DFT results

CsIn4Cl5 (I4/m) by rev-vdW-DF2 → calculated band-gap energy 2.12 eV